Calculated properties

triclinic Mn2V3Sb(PO4)6 [P1] by r2SCAN+U → ΔHf -2.42 eV/atom
KMoF6 [Immm] by HSE06 → largest sphere-integrated Mo moment magnitude 0.53 μ_B
orthorhombic Rb2ZrAs2 [Ibam] by r2SCAN+rVV10 → n-type DOS effective mass 1.8 m₀, CB effective density of states at 300 K 6.3e+19 cm^-3, gap to the next-higher conduction band 0.01 eV, mh* 0.52 m₀, DOS effective mass m*_DOS (holes) 1.1 m₀, NV (300 K) 3e+19 cm^-3
half-Heusler LiZnAs by r2SCAN → Bader volume averaged over Li sites 3.5 Å^3, Bader volume averaged over Zn sites 16.6 Å^3, Bader volume averaged over As sites 31.4 Å^3
tetragonal Sr2CaRh4Sb3 [P-4m2] by r2SCAN → elastic constant C11 121 GPa, elastic constant C12 67.2 GPa, elastic constant C13 80.6 GPa, elastic constant C33 135 GPa, elastic constant C44 32.6 GPa, elastic constant C66 36.6 GPa
rhombohedral Sr2NI [R-3m] by r2SCAN+rVV10 → G 29.9 GPa, E-modulus 74.4 GPa, negative ratio of transverse to axial strain 0.24, theoretical density 4.94 g cm⁻³, B 48.4 GPa, universal anisotropy index A^U 0.24
tetragonal Fe3Pd12Au [P4/mmm] by r2SCAN → shortest Fe–Pd bond length 2.67 angstrom, shortest Pd–Pd bond length 2.71 angstrom, shortest Pd–Au bond length 2.75 angstrom
orthorhombic KYMnSe3 [Cmcm] by r2SCAN+rVV10 → effective hole mass parallel to b 1.1 m₀, mh* (∥ c) 3.8 m₀, mh* (∥ a) 6.6 m₀
tetragonal Y2Au4GaAl3 [P-4m2] by r2SCAN → DOS(EF) 0.40 per eV per atom
Sr2EuSbBr3 [P4/mmm] by r2SCAN+rVV10 → max. atomic-sphere spin moment ms 6.92 μ_B
RbTbGeBr6 [P312] by r2SCAN+rVV10 (remark: 4f levels left out) → computed smallest valence-to-conduction band separation at the same k-point 3.75 eV
orthorhombic Ca4Au3In [Pmmm] by r2SCAN → interband contribution to ε2 at 3 eV 6.3, interband contribution to ε2 at 5 eV 4.5